Crystal  Space group  Case  Functional  Remark  Result
low quartz (silicon(IV) oxide)  -  As-Ga pair (As_Si–Ga_Si), charge -1, spin 1/2, about C1 symmetry, nucleus: O with 1 Si at 1.62 Å and 1 As at 1.84 Å, 1.84 Å from the atom with the most spin  HSE06 hybrid DFT  this charge is never the stable one  l = 1 component of the spin population in the atom's PAW sphere 0.195 electrons
monoclinic hafnium dioxide  P2₁/c  Al-Cu pair (Al_Hf–Cuᵢ), charge -2, atom: O with 1 Al at 1.87 Å, 1 Cu at 2.01 Å and 2 Hf at 2.13 to 2.16 Å, 1.9 Å from the defect  r2SCAN meta-GGA  -  ground-state q_Bader(O) -1.39 e; Bader charge difference Δq of O (defective minus pristine crystal) -0.09 e